DFT results

Calculations on BeHg3Te4 [P-4m2, #115] with r2SCAN meta-GGA yield a density of 7.289 g/cm³, a mean distance to the nearest neighbour of 2.717 Å, a lattice constant a of 4.439 Å, a lattice constant c of 12.96 Å and a mean distance from the Be site to its 4 nearest neighbours of 2.545 Å.
With HSE06 hybrid DFT, we obtain for Nb6Mo2WPt3 [Immm, #71] a formation energy of -0.25 eV/atom.